Calculated properties

Formula  Space group  Case  Functional  Remark  Result
Mg$_2$PbZnTe$_4$  Pm, no. 6  +1.5% uniaxial strain parallel to [100]  evGW0@r2SCAN  -  calculated lowest direct bandgap 2.258 eV; median photon energy hν for optical transitions 5.156 eV
Sr$_2$TiPbO$_6$  R-3, no. 148  -  QSGW  -  calculated lowest direct bandgap 4.546 eV
C$_7$H$_7$FN$_2$S  P-1, no. 2  under 2 GPa  HSEsol  -  calculated lowest direct bandgap 4.297 eV; hole effective mass (harmonic mean over directions) 2.733 mₑ
C6H8N10O10  P-1  +0.5% biaxial strain in the (001) plane  rVV10  doubtful: the cell may not be fully relaxed  calculated lowest direct bandgap 2.219 eV
C$_{27}$H$_{22}$N$_2$O  P-1, no. 2  -  DFT-LDA  -  calculated lowest direct bandgap 1.925 eV
Sr$_2$Cu$_2$O$_5$  Pbam, no. 55  ε = +2.4% along [100], all other strain components zero  HSEsol  doubtful  calculated lowest direct bandgap 0.770 eV
MgCdZnHgTe4  Pmm2  -  DFT (PBEsol)  -  calculated lowest direct bandgap 0.671 eV
Pb$_2$ZrTiO$_6$  Pmm2, no. 25  -  PBE0  -  calculated lowest direct bandgap 4.344 eV
gahnite (ZnAl$_2$O$_4$)  -  under +4.5% shear between [001] and [110]  GLLB-SC  -  calculated lowest direct bandgap 6.444 eV
CsNa$_2$TaSe$_3$O  Cm, no. 8  -  RS-DDH  -  calculated lowest direct bandgap 4.204 eV
C$_{38}$H$_{22}$  P2$_1$/c, no. 14  -  r2SCAN meta-GGA  -  calculated lowest direct bandgap 1.482 eV
AsFCl₂  Cm  -  HSE06+D3(BJ)  -  calculated lowest direct bandgap 4.824 eV; hole effective mass (harmonic mean over directions) 1.574 mₑ